PBEsol ΔSCF on r2SCAN+rVV10 geometries run on bare Mo(110) slab, surface Mo atom (bonded to 10 Mo, and to 2 O of the adsorbate; 0.2 Å above the adsorbate-free surface's top heavy atom) beside intact adsorbed 2,2,6,6-tetramethyl-3,5-heptanedione (enol), adsorbate coverage of 0.65 per nm² (remark: its lab check passed, but had no case like this) finished: binding energy of the Mo 3d5/2 photoemission line (zero at the Fermi level, calibrated using one measured line) = 228.06 eV, E_B(Mo 3d5/2) − E_B(substrate Mo 3d5/2) = 0.16 eV